Q: What does r²SCAN give for Rh2GeP (No. 14)?
A: The electrons per atom (filled shells, Rh 4d) is 8.2, the band centre from the Fermi level (filled shells, Rh 4d) is -3.45 eV, the electrons per atom (filled shells, Ge 4s) is 1.4, the band centre from the Fermi level (filled shells, Ge 4s) is -9.35 eV, the electrons per atom (filled shells, Ge 4p) is 2.6 and the band centre from the Fermi level (filled shells, Ge 4p) is -4.14 eV.

Task: estimate the r²SCAN+rVV10 result for CrTi4Te8 (No. 12).
Answer: electrons per atom (filled shells, Te 5p) 4.4 and band centre from the Fermi level (filled shells, Te 5p) -3.11 eV

Q: What does r²SCAN give for Zr3PdAl3Ge2 (P-62m)?
A: The electrons per atom (filled shells, Zr 4d) is 3.2, the band centre from the Fermi level (filled shells, Zr 4d) is -2.38 eV, the electrons per atom (filled shells, Pd 4d) is 9.3, the band centre from the Fermi level (filled shells, Pd 4d) is -4.64 eV, the electrons per atom (filled shells, Al 3p) is 2.2 and the band centre from the Fermi level (filled shells, Al 3p) is -3.90 eV.

Q: What does r²SCAN+rVV10 give for SrCe3S6 (No. 11)?
A: The electrons per atom (filled shells, Ce 5d) is 1.9, the electrons per atom (filled shells, Ce 4f) is 1.1, the band centre from the Fermi level (filled shells, Ce 4f) is -0.73 eV, the electrons per atom (filled shells, S 3p) is 4.7 and the band centre from the Fermi level (filled shells, S 3p) is -2.69 eV.